DFT results

formula & symmetry & system & theory & result \\
\hline
hexagonal SrNiO3 & P63/mmc & +1.5% uniaxial strain along [1-100] & r2SCAN+rVV10 & energy relative to the unstrained cell 1.415 meV/atom; uniaxial stress, positive in tension 2.566 GPa \\
HgCdSeTe & P3m1 & +2.4% uniaxial strain along [1-100], other dimensions held & DFT-PBEsol & energy relative to the unstrained cell 3.188 meV/atom; uniaxial stress, positive in tension 1.474 GPa \\
L12 TiCo3 & Pm-3m & +1.6% uniaxial strain along [111] & EAM (force field) & energy relative to the unstrained cell 2.252 meV/atom; uniaxial stress, positive in tension 3.569 GPa \\
MgZn5Se2Te4 & P3m1 & +1.5% uniaxial strain along [1-100] & DFT (r2SCAN) & energy relative to the unstrained cell 1.141 meV/atom; uniaxial stress, positive in tension 0.925 GPa \\
TiAu$_{4}$ & I4/m & -1% biaxial strain in the (001) plane & r2SCAN+rVV10+SOC & energy relative to the unstrained cell 0.994 meV/atom; mean in-plane stress, positive in tension -0.876 GPa \\
CsY$_{5}$S$_{8}$ & C2/m & -3.6% biaxial strain in the (001) plane, other dimensions held & DFT (r2SCAN) & energy relative to the unstrained cell 29.47 meV/atom; mean in-plane stress, positive in tension -5.039 GPa \\
gamma-titanium aluminide & P4/mmm & +1.5% uniaxial strain along [110] & MACE-MPA-0 (machine-learned potential) & energy relative to the unstrained cell 1.222 meV/atom; uniaxial stress, positive in tension 1.635 GPa \\
Ta$_{3}$W$_{2}$Mo$_{3}$ & Immm & +2.4% uniaxial strain along [010], other dimensions held & EAM (force field) & energy relative to the unstrained cell 10.97 meV/atom; uniaxial stress, positive in tension 8.716 GPa \\
In$_{2}$Ga$_{3}$As$_{2}$Bi$_{3}$ & Imm2 & -0.75% biaxial strain in the (001) plane & SevenNet-0 (machine-learned potential) & energy relative to the unstrained cell 0.464 meV/atom; mean in-plane stress, positive in tension -0.314 GPa \\
α-titanium aluminum carbide 312 & - & +1.5% shear strain between [1-100] and [0001] & PET-OMat-S (machine-learned potential) & energy relative to the unstrained cell 1.024 meV/atom; shear stress 1.701 GPa \\
CuInSnTeSe$_{3}$ & P1 & -1.2% uniaxial strain along [010] & DFT-PBEsol & energy relative to the unstrained cell 0.373 meV/atom; uniaxial stress, positive in tension -0.317 GPa \\
C$_{28}$H$_{16}$N$_{2}$ & C2/c & +1.2% shear strain between [010] and [001] & r2SCAN+D3(BJ)-ATM & energy relative to the unstrained cell 0.010 meV/atom; shear stress 0.029 GPa \\